Computed values

Formula, Space group, Functional, Hill shear modulus [GPa], Aggregate Young's modulus Y (VRH) [GPa], Stiffness matrix element C11 [GPa], Stiffness matrix element C12 [GPa], Stiffness matrix element C13 [GPa], Stiffness matrix element C33 [GPa]
Ca2ZnO3, "P-3m1, No. 164", SevenNet-0+D3(BJ) (machine-learned potential), 37.26, 101.7, 187.4, 110.1, 81.73, 210.9